Crystal; Case; Theory; d_min(N_ads-Cu_surf) [angstrom]; Largest change in silicon-nitrogen bond length on adsorption [angstrom]; Largest change in carbon-nitrogen bond length on adsorption [angstrom]; Largest change in carbon-hydrogen bond length on adsorption [angstrom]
trimethyl(pyrrolidino)silane adsorbed on bare Cu(111); coverage 0.67 × 10¹⁴ cm⁻², molecular state; r2SCAN+rVV10; 2.36; 0.069; 0.042; 0.010